Computed values

PBEsol predicts that Mg2Zn3O5 (Imm2) (-2% uniaxial strain along [100]) has a mean atomic volume of 11.8 Å³ per atom.
MACE-MPA-0 (machine-learned potential) predicts that BaSrBi4O12 (P2/m) has an E_f of -1.53 eV/atom.